- Ba<sub>4</sub>BiNTe [I4mm]: HSE06 calculated E<sub>g</sub> (direct) 1.03 eV
- KScW2O8 [P-3m1]: r²SCAN calculated E<sub>g</sub> (direct) 4.67 eV
- AgCs<sub>2</sub>F<sub>6</sub>Y [Fm-3m]: HSE06 calculated E<sub>g</sub> (direct) 5.62 eV, density 4.73 g/cm^3, signed distance to the hull of all other phases (positive above) -10 meV atom⁻¹
- RbInO2 [P63/mmc]: HSE06 calculated E<sub>g</sub> (direct) 3.84 eV